compound & system & functional & Bader partial charge of the reacting tantalum atom at the transition state [e] & Bader partial charge of the reacting chlorine atom at the transition state [e] & Bader partial charge of the reacting nitrogen atom at the transition state [e] \\
\hline
θ-TaN(0001) capped by a complete NH layer in place of the next N plane & reaction N-TaCl4* + NH2 → N-TaCl3(NH2)* + Cl (ligand's substitution by a radical; following N-H* + TaCl5 → N-TaCl4* + HCl; the grafted Ta is bonded to one N of the surface), 0.89 nm² cell & r²SCAN+rVV10 & 2.60 & -0.72 & -1.20 \\